titanium nitride fluoride (space group Pmmn)
functional: r2SCAN+D3
exfoliation energy: 28.7 meV/Å²

GeNCl (space group Pca2_1)
functional: rev-vdW-DF2
exfoliation energy: 10.8 meV/Å²

orthorhombic GeS (space group Pnma)
functional: r2SCAN+D4
exfoliation energy: 26.8 meV/Å²
depth of a free layer's highest filled level below the vacuum's: 5.32 eV
net moment of a free layer: 0 μB per nm²
calculated excess of a free layer's least direct gap over its band gap: 0.00 eV
calculated excess of a free layer's band gap over the crystal's: 0.68 eV

AuSeBr (space group P21/c)
functional: r2SCAN+D4
exfoliation energy: 11.7 meV/Å²
depth of a free layer's lowest empty level below the vacuum's: 6.11 eV

Bi2Ge2Po2Te3 (space group P3m1)
functional: r2SCAN+D4
exfoliation energy: 18.9 meV/Å²

bismuth antimonide (space group Cmc2_1)
functional: r2SCAN+D4
exfoliation energy: 35.7 meV/Å²

Be2(BH4)F3 (space group P2_1/c)
functional: r2SCAN+rVV10
exfoliation energy: 9.2 meV/Å²
depth of a free layer's highest filled level below the vacuum's: 8.67 eV
net moment of a free layer: 0 μB per nm²
calculated excess of a free layer's least direct gap over its band gap: 0.02 eV
calculated excess of a free layer's band gap over the crystal's: 0.09 eV

magnesium tetrafluoroborate (space group P-3m1)
functional: r2SCAN+rVV10
exfoliation energy: 23.6 meV/Å²

RhTeCl (space group C2/m)
functional: r2SCAN+rVV10
exfoliation energy: 19.0 meV/Å²
depth of a free layer's highest filled level below the vacuum's: 5.77 eV
net moment of a free layer: 0 μB per nm²
calculated excess of a free layer's least direct gap over its band gap: 0.00 eV
calculated excess of a free layer's band gap over the crystal's: 0.49 eV

BiSbSi2Se6 (space group R3)
functional: optB88-vdW
exfoliation energy: 19.9 meV/Å²

Lu(OH)2Br (space group P2_1/m)
functional: r2SCAN+D4
exfoliation energy: 33.0 meV/Å²
depth of a free layer's highest filled level below the vacuum's: 6.82 eV
net moment of a free layer: 0 μB per nm²
calculated excess of a free layer's least direct gap over its band gap: 0.00 eV
calculated excess of a free layer's band gap over the crystal's: -0.56 eV

zirconium nitride bromide (space group Pmmn)
functional: r2SCAN+rVV10
exfoliation energy: 14.0 meV/Å²